| Crystal | Symmetry | System | Functional | Remark | Surface energy per unit area [J m⁻²] |
|---|---|---|---|---|---|
| Co1 Ni2 Pt1 (100) surface | I-4m2 | 7.2 Å thick film | EAM (force field) | - | 2.34 |
| Ir8Cu | I4/mmm | (100) surface, 16.2 Å film | DFT (PBEsol) | - | 3.29 |
| I1 O5 Sr2 (001) surface | C2 | 11.3 Å thick film | BEEF-vdW | doubtful: it includes the strain energy of another functional's geometry | 0.52 |
| Cu1 Zn6 Zr2 (0001) surface | P-3m1 | 11.0 Å thick film | PET-OMAD-S (machine-learned potential) | - | 1.31 |
| Cd1 Ga1 Sb1 Se1 (11-20) surface | R3m | 6.5 Å thick film | DFT (PBEsol) | - | 0.44 |
| Al2 As3 In1 (100) surface | Cmc2_1 | 12.3 Å thick film | WC | doubtful: it includes the strain energy of another functional's geometry | 0.73 |
| Hf1 N6 Sc5 (010) surface | C2/m | 9.5 Å thick film | HSE06 hybrid DFT | doubtful: it includes the strain energy of another functional's geometry | 2.88 |
| Fe1 Si1 Y1 (100) surface | P4/nmm | 12.0 Å thick film | PET-OMat-S (machine-learned potential) | - | 1.60 |
| C2 Hf4 Se1 Sn1 (11-20) surface | P-6m2 | 6.7 Å thick film | HSE06 hybrid DFT | doubtful: it includes the strain energy of another functional's geometry | 2.22 |
| V1 W8 (110) surface | I4/mmm | 6.6 Å thick film | PET-OMat-S (machine-learned potential) | - | 3.21 |
| Al1 Ba2 P1 Pt6 (11-20) surface | R-3m | 6.5 Å thick film | r2SCAN meta-GGA | - | 1.08 |
| MgHgO2 | C2/c | (001) surface, 5.3 Å film | MACE-MPA-0 (machine-learned potential) | - | 0.27 |
| Mo2CSi | P-6m2 | (11-20) surface, 5.9 Å film | HISS | doubtful: it includes the strain energy of another functional's geometry | 2.61 |
| Cu2 Pd1 Pt8 (001) surface | C2/m | 11.8 Å thick film | HISS | doubtful: it includes the strain energy of another functional's geometry | 1.95 |
| Co2 Fe1 Ni2 Pt5 (110) surface | P4/mmm | 3.8 Å thick film | EAM (force field) | - | 2.64 |
| Au1 In2 Ni1 Pd1 (11-20) surface | P3m1 | 8.8 Å thick film | BEEF-vdW | doubtful: it includes the strain energy of another functional's geometry | 0.76 |
| B4 Ta1 W2 (100) surface | Immm | 7.7 Å thick film | HSE06 hybrid DFT | doubtful: it includes the strain energy of another functional's geometry | 3.38 |
| Cu1 In4 Pd5 (110) surface | P4/mmm | 6.8 Å thick film | DFT (PBEsol) | - | 1.03 |
| Br3 Ni1 Rb1 (11-20) surface | P6_3/mmc | 14.5 Å thick film | PET-OMat-S (machine-learned potential) | not the ground state | 0.11 |
| Li5CuO4 | P-1 | (100) surface, 9.9 Å film | HISS | doubtful: it includes the strain energy of another functional's geometry | 0.61 |
| Al2 Ge1 Mn1 (001) surface | Cmcm | 15.7 Å thick film | HSE06 hybrid DFT | doubtful: it includes the strain energy of another functional's geometry | 1.45 |
| BaZn2Sb2 | P-3m1 | (11-20) surface, 9.1 Å film | MACE-MPA-0 (machine-learned potential) | - | 0.39 |
| Au3 In1 Pd1 (001) surface | Cmcm | 7.9 Å thick film | MACE-MPA-0 (machine-learned potential) | - | 0.94 |
| Cr1 Ir5 (010) surface | Cmmm | 22.7 Å thick film | MACE-MPA-0 (machine-learned potential) | - | 2.63 |
| PtTe5 | P2/m | (100) surface, 10.2 Å film | vdW-DF3-opt2 | doubtful: it includes the strain energy of another functional's geometry | 0.41 |
| Ba2 O4 Sc1 (001) surface | I4/mmm | 6.6 Å thick film | HSE06 hybrid DFT | doubtful: it includes the strain energy of another functional's geometry | 0.49 |
| Hf3 In3 Zr1 (0001) surface | P6_3/m | 5.0 Å thick film | HSE06 hybrid DFT | doubtful: it includes the strain energy of another functional's geometry | 1.26 |
| Mn1 Mo1 Sc2 (110) surface | P4mm | 4.3 Å thick film | PET-OMat-S (machine-learned potential) | - | 1.35 |
| Ge2 Ir2 La1 Mg1 (10-10) surface | P-3m1 | 3.7 Å thick film | PET-MAD-S 1.6 (machine-learned potential) | - | 1.50 |
| Be1 Hg3 Te4 (100) surface | I-42m | 9.4 Å thick film | r2SCAN meta-GGA | - | 0.41 |
| BiInS3 | Pnma | (001) surface, 19.5 Å film | HSE06 hybrid DFT | - | 0.08 |
| Sc4FeZn3 | P4/mmm | (110) surface, 4.5 Å film | r2SCAN meta-GGA | - | 1.43 |